Computed values

We ran r2SCAN+rVV10 on the reaction Si-O + HCl → Si-Cl + H-O of one molecule with one Si-O bond in SiO$_{2}$ glass of ordinary density modelled by the bond-switching method (at one Si–O–Si linkage of 130°, 1.63 Å breaking bond selected for a low-energy final state, target Si bonded to 4 O, leaving O to 2 Si) (remark: the glass is a bond-switching model) and found that its ZPE correction to the energy of the unreacted molecule next to the bond (relative to the free gas and bare glass) is 0.06 eV and its ΔE$_{ZPE}$ for the reaction (starting from the free gas and the empty glass) is 0.13 eV.
When a pair made of the O vacancy and a Sr atom occupying a Hf lattice site in hafnium(IV) oxide [Pca2$_{1}$, no. 29] (charge +1, spin 1/2, on the O site with 3 Hf at a mean 2.10 Å, about C1 symmetry, nucleus: Hf with 7 O at 2.07 to 2.23 Å, 2.07 Å from the atom with the most spin) is calculated with hybrid DFT (HSE06) (remark: this charge is never the stable one; the electron may be partly the host's own), the atomic spin population (Voronoi partitioning) is -0.006 electrons and the d-orbital spin population in the atom's PAW sphere is -0.006 electrons.
We ran HISS on H_i in a-SnO$_{2}$ (number of atoms: 156, sample index: 3, Fermi level: CBM, reference: ½H$_{2}$) (remark: a learned potential made the glass; not checked against measurements) and found that its E$_{form}$ (q = +1, most stable site) is -1.53 eV and its formation energy at the energetically preferred site for net charge -1, taking only the hydride form for the -1 state is 0.70 eV.
When an O atom (bonded to 1 Ga and 3 Zn; 3.40 Å from the defect) at an O vacancy holding one H (charge -1; as H on metal; the missing O was bonded to 1 Ga and 2 Zn; nearest metals Ga at 1.8 Å, Zn at 1.9 Å, Zn at 2.5 Å, Ga at 2.9 Å and Zn at 3.4 Å) in a-In–Ga–Zn–O with cation ratio In:Ga:Zn = 1:3:6 is calculated with HSE06 on r2SCAN geometries (remark: such values missed their lab check; a learned potential made the glass; it may ionize in a larger cell; metals trap two of the electrons, and in HSE06 such forms are almost never as stable as charge +1), the NQCC C_Q for ¹⁷O is 5.78 MHz.